Compound & Symmetry & Case & Functional & Outer atoms move out from slab middle (F) [Å] \\
\hline
NiAu₂F₈(010) & P2₁/c, monoclinic & F-terminated, with AuF₂ (out of AuF₃), F (out of AuF₃) and Ni beneath & r2SCAN+U & -0.04 \\